Compound	Space group	Method	Optical reflectivity R at 450 nm [%]	Optical reflectivity R at 550 nm [%]	Optical reflectivity R at 633 nm [%]	Optical reflectivity R at 650 nm [%]
monoclinic LuRuGa<sub>2</sub>	P2<sub>1</sub>/m	r²SCAN	47	53	53	53
Hf6O	P-31m	r²SCAN	53	54	50	50
cubic Ag<sub>6</sub>InO<sub>8</sub>Cl	Fm-3m	r²SCAN	41	35	23	20
trigonal Mg<sub>3</sub>Pd<sub>4</sub>Ga<sub>2</sub>	P-3m1	r²SCAN	31	56	68	71
monoclinic Zr<sub>2</sub>Rh<sub>2</sub>In<sub>3</sub>	C2/m	r²SCAN	49	48	52	52
orthorhombic Zr<sub>6</sub>ZnIn<sub>5</sub>	Cmmm	r²SCAN	45	44	47	48
tetragonal TaRhPt<sub>2</sub>	P4/mmm	r²SCAN	58	61	58	57
Ca2Pd4Sn3As	P-4m2	r²SCAN	36	61	69	70